Calculated properties

* clean Co(0001), surface Co atom (bonded to H and 9 Co; 0.1 Å above the adsorbate-free surface's top heavy atom) beside intact adsorbed SiH(NMe2)3, adsorbed at an areal density of 1.19/nm²: PBEsol ΔSCF on r2SCAN+rVV10 geometries (remark: its lab check passed, but had no case like this; its calibration, in a metal, may not carry over; at best metastable, as a reacted form is lower; about the mean of a spin-split line) Co 2p3/2 core-level binding energy (CLBE, Fermi-level reference, aligned to one measured peak) 778.21 eV
* bare monoclinic HfO2(-111), Co atom (bonded to 7 C, and to Hf of the surface) of intact adsorbed CoCp(CO)2, coverage 0.76 per nm²: PBEsol ΔSCF on r2SCAN+rVV10 geometries (remark: its lab check passed, but had no case like this; its calibration, in a metal, may not carry over; less sure for a transition metal in a compound) Co 2p3/2 core ionization energy (relative to the vacuum level of the surface with no adsorbate, calibrated using one experimental peak) 785.24 eV